DFT results

Within transition-state theory on ωB97M-V//r2SCAN+rVV10, tetrakis(dimethylamido)hafnium adsorbed on a full inhibitor layer of p-toluidine (bound by toluidine + OH* → C7H8N* + H2O; 4.2 per nm²), less one molecule per cell, on amorphous HfO2 surface bearing 6.7 OH groups per nm² (1.19 nm² cell) (remark: not checked against measurements; one patch of a glass that a learned potential made; with estimated vibrations) is found to have an Arrhenius parameter E_a of molecular desorption at 250 °C of 1.01 eV, a log10 of the first-order rate constant for molecular desorption in s⁻¹ at 150 °C of 7.1, a log10 of the first-order rate constant for molecular desorption in s⁻¹ at 250 °C of 9.4 and a log10 of the first-order rate constant for molecular desorption in s⁻¹ at 350 °C of 10.9. Tetrakis(dimethylamido)hafnium adsorbed on a full inhibitor layer of ethanol (bound by EtOH → C2H5O* + H*; 5.1 per nm²), less one molecule per cell, on bare C54-phase TiSi2(001) (1.57 nm² cell) was studied in transition-state theory on optB88-vdW//r2SCAN+rVV10 (remark: not checked against measurements; the slab has a lower form; with estimated vibrations), where its Arrhenius parameter E_a of molecular desorption at 250 °C equals 0.93 eV, its log10 of the first-order rate constant for molecular desorption in s⁻¹ at 150 °C equals 7.9, its log10 of the first-order rate constant for molecular desorption in s⁻¹ at 250 °C equals 10.1 and its log10 of the first-order rate constant for molecular desorption in s⁻¹ at 350 °C equals 11.5. Within transition-state theory on rev-vdW-DF2//r2SCAN+rVV10, MoCl5 adsorbed on a full inhibitor layer of ethanol (bound by EtOH → C2H5O* + ½ H2; 5.4 per nm²), less one molecule per cell, on bare Co(0001) (1.47 nm² cell) (remark: not checked against measurements; the reference layer relaxed to a lower form; with estimated vibrations) is found to have an Arrhenius parameter E_a of molecular desorption at 400 °C of 2.83 eV, a log10 of the first-order rate constant for molecular desorption in s⁻¹ at 250 °C of -9.4, a log10 of the first-order rate constant for molecular desorption in s⁻¹ at 400 °C of -3.3 and a log10 of the first-order rate constant for molecular desorption in s⁻¹ at 550 °C of 0.6. Tetrakis(dimethylamido)hafnium adsorbed on a full inhibitor layer of pentanenitrile (bound by BuCN → C5H8N* + ½ H2; 2.5 per nm²) on bare Ru(0001) (1.57 nm² cell) was studied in transition-state theory on optB88-vdW//r2SCAN+rVV10 (remark: not checked against measurements; with estimated vibrations), where its Arrhenius parameter E_a of molecular desorption at 250 °C equals 0.89 eV, its log10 of the first-order rate constant for molecular desorption in s⁻¹ at 150 °C equals 8.5, its log10 of the first-order rate constant for molecular desorption in s⁻¹ at 250 °C equals 10.6 and its log10 of the first-order rate constant for molecular desorption in s⁻¹ at 350 °C equals 11.9. Bis(ethylcyclopentadienyl)ruthenium adsorbed on a full inhibitor layer of imidazole (bound by imidazole → C3H3N2* + ½ H2; 3.9 per nm²), less one molecule per cell, on bare TiN(100) surface (1.78 nm² cell) was studied in transition-state theory on optB88-vdW//r2SCAN+rVV10 (remark: not checked against measurements; the inhibitors move aside, over an unknown barrier; with estimated vibrations), where its Arrhenius parameter E_a of molecular desorption at 250 °C equals 1.68 eV, its log10 of the first-order rate constant for molecular desorption in s⁻¹ at 150 °C equals -2.2, its log10 of the first-order rate constant for molecular desorption in s⁻¹ at 250 °C equals 1.7 and its log10 of the first-order rate constant for molecular desorption in s⁻¹ at 350 °C equals 4.2. MoCl5 adsorbed on a full inhibitor layer of phenylphosphonic acid (bound by PhPO3H2 → PC6H6O3* + ½ H2; 2.0 per nm²) on bare (110) face of tungsten (1.48 nm² cell) was studied in transition-state theory on r2SCAN+rVV10 (remark: not checked against measurements; the adsorbed precursor is ionized, so this holds only at about one per cell; with estimated vibrations), where its Arrhenius parameter E_a of molecular desorption at 400 °C equals 2.61 eV, its log10 of the prefactor of molecular desorption in s⁻¹ at 400 °C equals 16.8, its log10 of the first-order rate constant for molecular desorption in s⁻¹ at 250 °C equals -8.3, its log10 of the first-order rate constant for molecular desorption in s⁻¹ at 400 °C equals -2.7 and its log10 of the first-order rate constant for molecular desorption in s⁻¹ at 550 °C equals 0.9. Within transition-state theory on HSE06-D3(BJ)//r2SCAN+rVV10, HfCl4 adsorbed on a full inhibitor layer of butylphosphonic acid (bound by BuPO3H2 + OH* → PC4H10O3* + H2O; 1.4 per nm²), less one molecule per cell, on amorphous WO3 with 4.1 × 10¹⁴ OH/cm² (model of W native oxide) (1.46 nm² cell) (remark: not checked against measurements; one patch of a glass that a learned potential made; with estimated vibrations) is found to have an Arrhenius parameter E_a of molecular desorption at 250 °C of 1.25 eV, a log10 of the first-order rate constant for molecular desorption in s⁻¹ at 150 °C of 2.3, a log10 of the first-order rate constant for molecular desorption in s⁻¹ at 250 °C of 5.2 and a log10 of the first-order rate constant for molecular desorption in s⁻¹ at 350 °C of 7.1. MoCl5 adsorbed on a full inhibitor layer of 1,3-diisopropylimidazol-2-ylidene (bound by IiPr → C9H15N2* + ½ H2; 2.0 per nm²) on bare (110) face of molybdenum (1.54 nm² cell) was studied in transition-state theory on optB88-vdW//r2SCAN+rVV10 (remark: not checked against measurements; each molecule is taken to wait as the bound ion; the adsorbed precursor is ionized, so this holds only at about one per cell; the reference layer relaxed to a lower form; with estimated vibrations), where its Arrhenius parameter E_a of molecular desorption at 400 °C equals 2.29 eV, its log10 of the first-order rate constant for molecular desorption in s⁻¹ at 250 °C equals -5.2, its log10 of the first-order rate constant for molecular desorption in s⁻¹ at 400 °C equals -0.3 and its log10 of the first-order rate constant for molecular desorption in s⁻¹ at 550 °C equals 2.8. MoCl5 adsorbed on a full inhibitor layer of aniline (bound by aniline → C6H6N* + ½ H2; 3.9 per nm²), less one molecule per cell, on bare (100) face of copper (1.01 nm² cell) was studied in transition-state theory on optB88-vdW//r2SCAN+rVV10 (remark: not checked against measurements; the inhibitors move aside, over an unknown barrier; with estimated vibrations), where its Arrhenius parameter E_a of molecular desorption at 400 °C equals 3.13 eV, its log10 of the first-order rate constant for molecular desorption in s⁻¹ at 250 °C equals -12.6, its log10 of the first-order rate constant for molecular desorption in s⁻¹ at 400 °C equals -5.9 and its log10 of the first-order rate constant for molecular desorption in s⁻¹ at 550 °C equals -1.6. Within transition-state theory on optB88-vdW//r2SCAN+rVV10, bis(ethylcyclopentadienyl)ruthenium adsorbed on a full inhibitor layer of bis(dimethylamino)dimethylsilane (bound by SiMe2(NMe2)2 + H* → SiC4H12N* + C2H7N; 1.9 per nm²), less one molecule per cell, on disordered RuO2 layer on Ru(0001), with 3.8 OH per nm² (a model of ruthenium's native oxide) (1.57 nm² cell) (remark: not checked against measurements; its electronic state is in doubt; one patch of a glass that a learned potential made; with estimated vibrations) is found to have an Arrhenius parameter E_a of molecular desorption at 250 °C of 1.07 eV, a log10 of the first-order rate constant for molecular desorption in s⁻¹ at 150 °C of 5.4, a log10 of the first-order rate constant for molecular desorption in s⁻¹ at 250 °C of 7.9 and a log10 of the first-order rate constant for molecular desorption in s⁻¹ at 350 °C of 9.6. Within transition-state theory on rev-vdW-DF2//r2SCAN+rVV10, MoO2Cl2 adsorbed on a full inhibitor layer of 3-hexyne (bound by hexyne + H* → C6H11*; 2.8 per nm²), less one molecule per cell, on native cobalt oxide, modelled as wurtzite CoO(0001) with 5.7 bridging OH/nm² (1.40 nm² cell) (remark: not checked against measurements; this method nearly closes the oxide's gap; with estimated vibrations) is found to have an Arrhenius parameter E_a of molecular desorption at 400 °C of 1.90 eV, a log10 of the first-order rate constant for molecular desorption in s⁻¹ at 250 °C of -0.6, a log10 of the first-order rate constant for molecular desorption in s⁻¹ at 400 °C of 3.5 and a log10 of the first-order rate constant for molecular desorption in s⁻¹ at 550 °C of 6.1. Within transition-state theory on optB88-vdW//r2SCAN+rVV10, MoCl5 adsorbed on a full inhibitor layer of trimethoxy(phenyl)silane (bound by SiPh(OMe)3 + H* → SiC8H11O2* + CH4O; 1.8 per nm²) on amorphous Al2O3 surface bearing 7.2 OH groups per nm² (1.11 nm² cell) (remark: not checked against measurements; one patch of a glass that a learned potential made; the slab has a lower form; with estimated vibrations) is found to have an Arrhenius parameter E_a of molecular desorption at 400 °C of 1.08 eV, a log10 of the first-order rate constant for molecular desorption in s⁻¹ at 250 °C of 7.8, a log10 of the first-order rate constant for molecular desorption in s⁻¹ at 400 °C of 10.1 and a log10 of the first-order rate constant for molecular desorption in s⁻¹ at 550 °C of 11.6.